Simulation summary

compound; symmetry; case; theory; remark; result
N2H4 adsorbed on Mo(110) precovered with 2.9 (CH3)3CN per nm²; -; 1.75 nm² cell; r²SCAN+rVV10//rev-vdW-DF2; "the same calculation in rev-vdW-DF2 missed its lab check on clean surfaces; the clean surface's cell may differ in width"; ΔE_ads relative to the clean surface (positive = weaker adsorption) 0.73 eV
bare AlN(10-10); -; "surface Al atom (bonded to 3 N, and to S of the adsorbate; 0.1 Å below the adsorbate-free surface's top heavy atom) beside intact adsorbed EtSH, coverage 1.08 per nm²"; PBEsol ΔSCF on r²SCAN+rVV10 geometries; "its lab check passed, but had no case like this; its calibration, in a metal, may not carry over; at best metastable, as a reacted form is lower"; Al 2p3/2 BE (vs. E_vac of the adsorbate-free surface, one-point calibration to experiment) 77.86 eV
4H-SiC; P63mc; Mn on Si's site, in its lowest form at each charge; HSE06; not checked against measurements; "change in defect formation energy at -1.5% volumetric strain under hydrostatic deformation, charge state +1, Fermi level at the VBM 28 meV; change in defect formation energy at +1.5% volumetric strain under hydrostatic deformation, charge state +1, Fermi level at the VBM -30 meV; ΔE_form (-2% biaxial strain, (001) plane, q = +1, EF at VBM) 133 meV; ΔE_form (+2% biaxial strain, (001) plane, q = +1, EF at VBM) -6 meV; change in defect formation energy at -1% strain under uniaxial stress along [100], charge state +1, Fermi level at the VBM 79 meV; change in defect formation energy at +1% strain under uniaxial stress along [100], charge state +1, Fermi level at the VBM 18 meV"
amorphous InGaZnO4 with 6.9×10¹⁴ OH/cm²; -; "reaction O-H* + HfCl4 → O-HfCl3* + HCl at a full inhibitor layer of (dimethylamino)trimethylsilane (bound by SiMe3(NMe2) + H* → SiC3H9* + C2H7N; 3.4 per nm²), less one molecule per cell,, cell footprint 1.16 nm², gas pressure set to 10 Pa"; transition-state theory on HSE06-D3(BJ)//r²SCAN+rVV10; "not checked against measurements; from a constrained structure, not a true saddle; one patch of a glass that a learned potential made; the rate leaves out the wait in a deeper state, so may be far too fast; the slab has a lower form; the top may be a constrained point on the way into the layer; with estimated vibrations"; decadic logarithm of the rate coefficient in s⁻¹ for reaction out of the adsorbed state at 250 °C 9.4
gaseous W(O)Me4; -; -; PBE0-D3(BJ); -; "molecular dipole moment 2.25 D; highest occupied molecular orbital eigenvalue, ε_HOMO -7.55 eV; theoretical ε_LUMO − ε_HOMO 4.54 eV; E_ZPE 382.2 kJ/mol; standard absolute molar entropy, 298 K 420 J/(mol K); calculated harmonic wavenumber of the strongest IR absorption band 1056 cm-1"
sinoite (Si2N2O); -; O antisite on the N site, charge 0, spin 1/2, about C1 symmetry, nucleus: N with 3 Si at 1.71 to 1.75 Å, 1.75 Å from the atom with the most spin, mean of 2 alike; HSE06; this charge is never the stable one; "¹⁴N principal hyperfine coupling constant (smallest in magnitude) 20.7 MHz; ¹⁴N principal hyperfine coupling constant (middle by magnitude) 20.8 MHz; principal ¹⁴N hyperfine coupling constant of largest magnitude 29.7 MHz; core-polarization contribution to the ¹⁴N isotropic hyperfine coupling constant -2.38 MHz"
SiI4 on clean Si(100)-p(2×2) with buckled dimers; -; coverage 0.85 per nm², reacted: split into SiI2 (on Si) and 2 × I (on Si), 2 I-Si bonds opened; rev-vdW-DF2//r²SCAN+rVV10; "the same calculation in r2SCAN+rVV10 missed its lab check; other products may be lower"; adsorption energy with surface reaction, referenced to the gas-phase molecule (exothermic negative) -3.83 eV
ClF3 adsorbate on a clean bixbyite In2O3(111) slab; -; coverage 0.56 × 10¹⁴ cm⁻², molecular state; r²SCAN+rVV10; "partly dissociated, with a bond stretched by over 18%; at best metastable, as a reacted form is lower in r2SCAN+rVV10"; "shortest bond length between an F atom of the adsorbate and an In atom of the surface 2.13 angstrom; shortest bond length between an Cl atom of the adsorbate and an O atom of the surface 1.91 angstrom; largest change in Cl-F bond length on adsorption 0.385 angstrom"
amorphous Al2O3 with 7.2×10¹⁴ OH/cm²; -; "reaction [C6H5S]* + MoCl5 → Cl* + [C6H5S]MoCl4 at a full inhibitor layer of benzenethiol (bound by PhSH + OH* → C6H5S* + H2O; 2.7 per nm²), simulation cell cross-section 1.11 nm²"; r²SCAN+rVV10; "not checked against measurements; a higher saddle may lie on the way; a lower path may exist; one patch of a glass that a learned potential made; the slab has a lower form; the top may be a constrained point on the way into the layer"; transition-state energy relative to the separated reactants -0.60 eV
gas-phase dissociation CF3SO3H⁺ → CF3SO2⁺ (as loosely held pieces) + OH; -; parent molecule: trifluoromethanesulfonic acid; ωB97M-V//ωB97X-D3(BJ); not checked against measurements; energy change on dissociation at 0 K 1.66 eV
amorphous HfO2 with 6.7×10¹⁴ OH/cm²; -; "MoO2Cl2 adsorbed on a full inhibitor layer of (dimethylamino)trimethylsilane (bound by SiMe3(NMe2) + H* → SiC3H9* + C2H7N; 2.5 per nm²), less one molecule per cell,, cell footprint 1.19 nm², gas pressure set to 10 Pa"; transition-state theory on r²SCAN+rVV10; "not checked against measurements; one patch of a glass that a learned potential made; with estimated vibrations"; log10(equilibrium coverage) of the molecularly adsorbed species at 400 °C, as a fraction of sites and with reactions neglected -2.6
TaSi2; P6222; Si-site Se at a (0001) planar stacking fault (SF), 1/6[2-1-10] translation across the fault plane; PBEsol on r²SCAN geometries; not checked against measurements; "segregation energy at the site closest to the fault plane (negative = bound) -0.257 eV; ΔE_seg (most favorable site near the fault, negative = segregation favored) -0.540 eV"
the Σ33 (225)[1-10] symmetric tilt grain boundary in fcc Ag; -; -; LAK + Landauer transport; "the same calculation in r2SCAN missed its lab check; may include another fault beside the boundary; a lower structure may exist; may depend on the cell's size; the boundary changed form in its last relaxation"; "resistance–area product (RA) 0.0899 fΩ m²; ⟨R⟩, average electron reflection probability 7.26 %; areal Landauer conductance 0.8073 ×10¹⁵ S/m²"
(-1 1 11)/(-7 7 5) asymmetric tilt grain boundary with a 55.9° misorientation about [110] in fcc Cu; -; -; LAK + Landauer transport; "the same calculation in r2SCAN missed its lab check; a lower structure may exist; a form of nearly equal energy has another resistance; may not be converged"; "resistance–area product (RA) 0.138 fΩ m²; ⟨R⟩, average electron reflection probability 13.4 %; areal Landauer conductance 0.9660 ×10¹⁵ S/m²"
amorphous phase of In-Ga-Zn-O with 5:1:6 cation stoichiometry; -; "O atom (bonded to 1 In and 3 Zn; 3.73 Å from the defect) at interstitial H (charge -1; as a hydroxyl; nearest metals Zn at 2.4 Å, Ga at 2.5 Å, Zn at 2.6 Å, In at 2.8 Å and In at 3.0 Å)"; r2SCAN; "not checked against measurements; a learned potential made the glass; it may ionize in a larger cell; metals trap two of the electrons, and in HSE06 such forms are almost never as stable as charge +1; without the cell's charged background, about 0.2 eV higher per unit of positive charge; with the core hole its sign may differ"; "O 1s binding energy shift without final-state effects, relative to the O average in the defect-free film 0.34 eV; initial-state O 1s core-level shift (CLS) from the same atom's binding energy in the pristine structure 0.28 eV"
gas-phase ligand exchange Ir(acac)(cod) + SiH2Cl2 → Ir(cod)Cl + SiH2ClOC(CH3)(CHC(CH3)(O)); -; acac: acetylacetonate, cod: 1,5-cyclooctadiene; PBE0-D3(BJ)//ωB97X-D3(BJ); "not checked against measurements; the saddle lies below the separated products"; 298 K activation enthalpy for the singlet channel measured from the separated-reactant asymptote 59.8 kJ/mol
the reaction cyclo[C(CC)CHCHC(CH)CHCH]* + O* → cyclo[C(C)CHCHC(CC)CHCH]* + OH* on Ru(0001); -; -; r²SCAN+rVV10//rev-vdW-DF2; not checked against measurements; ΔE_rxn (species adsorbed separately) 0.58 eV
gas-phase reaction GaI3 + H2O → GaI2(OH) + HI; -; -; transition-state theory on PBE0-D3(BJ); "not checked against measurements; the saddle lies below the separated products; the barrier from the reactants' complex may be much higher"; "log10 of the pseudo-first-order rate constant in s⁻¹ at 100 Pa of co-reactant and 200 °C -3.1; log10 of the pseudo-first-order rate constant in s⁻¹ at 100 Pa of co-reactant and 300 °C -1.9; log10 of the pseudo-first-order rate constant in s⁻¹ at 100 Pa of co-reactant and 400 °C -1.1"
initially bare NiO(100), after replacing 0.7 O per nm² by 2 Cl each; -; reaction O(surface) + Cl2(g) → 2 Cl(surface) + 1/2 O2(g), 1.38 nm² cell; RPBE//r²SCAN+rVV10; not checked against measurements; mean reaction energy between zero coverage and this coverage -0.37 eV
amorphous Si3N4 with 4.3 NH2 and 4.3 NH per nm²; -; "reaction N-H* + MoOF4 → N-MoOF3* + HF at a full inhibitor layer of acetic acid (bound by AcOH + NH2* → C2H3O2* + NH3; 4.3 per nm²), 1.16 nm² cell"; HSE06-D3(BJ)//r²SCAN+rVV10; "not checked against measurements; its edge-sharing tetrahedra may be unusually reactive; one patch of a glass that a learned potential made; the slab has a lower form"; "ΔE, separated reactants → adsorbed products -0.73 eV; ΔE, separated reactants → separated products -0.23 eV"
AlF(ads) on IrAl(110), mixed Al–Ir termination; -; cell cross-section 1.02 nm^2; r²SCAN+rVV10//rev-vdW-DF2; "not checked against measurements; the surface itself rearranges; at best metastable in rev-vdW-DF2"; average chemisorption or physisorption energy per adsorbate at 12.7 per nm², negative if bound -3.04 eV
gas-phase abstraction Al(N(CH3)2)3 + OH → Al(CH3NCH2)(N(CH3)2)2 + H2O; -; -; r²SCAN-D4//ωB97X-D3(BJ); -; ΔrH(298 K) -117.8 kJ/mol
gaseous ZnCl2(NHMe2); -; name: dichloro(dimethylamine)zinc; B2GP-PLYP-D3(BJ)//ωB97X-D3(BJ); "not checked against measurements; an electronic state is unsure"; vertical IP 10.43 eV
amorphous SiO2 with 4.1 OH per nm²; -; "reaction [C5H13O2Si]* + Mo(cht)(CO)3 → [C5H13O2Si]Mo(cht)(CO)2* + CO (Mo(cht)(CO)3 = tricarbonyl(cycloheptatriene)molybdenum) at a full inhibitor layer of trimethoxy(propyl)silane (bound by Si(nPr)(OMe)3 + H* → SiC5H13O2* + CH4O; 2.8 per nm²), less one molecule per cell,, 1.45 nm² cell, gas at 10 Pa"; transition-state theory on rev-vdW-DF2//r²SCAN+rVV10; "not checked against measurements; from a constrained structure, not a true saddle; one patch of a glass that a learned potential made; the constraint may raise the top; the slab has a lower form; with estimated vibrations"; decadic logarithm of the rate coefficient in s⁻¹ for reaction out of the adsorbed state at 250 °C -7.8
GaN; -; Ca incorporated on the Ga sublattice complexed with P incorporated on the N sublattice, charge +1, C1 symmetry, local vibrational mode: the 2nd highest of 3, in a phonon gap; r2SCAN; its lab check passed, but had no case like this; Δω_harm (¹⁴N → ¹⁵N at an N site 1.82 Å from the defect P) -9.2 cm-1
the reaction SiH2I2* → SiH2I* + I* on Si-terminated PtSi(011) (axes b < a < c) precovered with 6.3 Cl per nm²; -; 1.58 nm² cell; r²SCAN+rVV10//rev-vdW-DF2; "the same calculation in rev-vdW-DF2 missed its lab check on clean surfaces' barriers; the barrier may be too high, as the path starts above the reactants' lowest state; the layer rearranges into a higher form than its reference, and a lower one may exist"; ETS relative to the gas-phase reactant 1.13 eV
Ir; Fm-3m; Bi on Ir's site at the coherent twin boundary on (111); PBEsol on r²SCAN geometries; not checked against measurements; segregation energy at the site closest to the fault plane (negative = bound) -0.117 eV
amorphous In-Ga-Zn oxide (In:Ga:Zn = 1:3:2); -; "Ga atom (neighbours O at 1.86, 1.87, 1.92 and 1.96 Å; nearest metal Ga at 2.87 Å; 2.26 Å from the defect) at an O vacancy (charge +2; the missing O was bonded to 1 In and 2 Ga; nearest metals Ga at 2.3 Å, In at 2.3 Å, Ga at 2.8 Å, Ga at 3.2 Å and Ga at 3.2 Å)"; LAK on r²SCAN geometries; "such values missed their lab check; a learned potential made the glass"; "nuclear quadrupole coupling constant C_Q of ⁷¹Ga 56.9 MHz; asymmetry parameter η of the electric field gradient tensor 0.08"
isolated Hf atom on unsupported graphene with a carbon divacancy; -; adsorbed state, relaxed; r²SCAN+rVV10; -; "atoms-in-molecules (AIM) charge on Hf 2.00 e; Hirshfeld spin moment of Hf 0.00 μ_B; total spin moment of the cell 0 μ_B; d_min(Hf–C) 2.14 angstrom"
InP; -; N incorporated on the P sublattice, charge state q = 0; HSE06 (partly with r²SCAN force constants) + T-matrix; not checked against measurements; resonance frequency for phonon scattering 3.0 THz
oxidation of the Si–Ge bond in the SiGe cluster model Si(SiH3)2(OH)-GeH3 by H2O2 in aqueous solution; -; 3 additional explicit water molecules, 1 M etchant, stepwise oxidation; ωB97M-V/SMD//B3LYP-D4; "this method missed its lab check; ωB97M-V's barriers for Ge and SiGe are far above those from measured etch rates"; "ΔG‡ at 25 °C (maximum rise in G from the reactants or any prior minimum) 92.1 kJ/mol; log₁₀(k_TST/s⁻¹) per bond (25 °C, [etchant] = 1 M) -3.3; log10 k_Eyring (second order, per bond, k in L mol⁻¹ s⁻¹, dilute limit, 25 °C) -3.3"
pair of neutral Ge and Bi atoms in vacuum; -; energies in the center-of-mass system, collision at zero impact parameter, lowest state found; scalar-relativistic CCSD(T); "not checked against measurements; lacks spin-orbit coupling, which matters here"; "closest-approach distance at 1 eV 1.939 angstrom; closest-approach distance at 3 eV 1.851 angstrom; closest-approach distance at 10 eV 1.673 angstrom; closest-approach distance at 30 eV 1.448 angstrom; closest-approach distance at 100 eV 1.177 angstrom"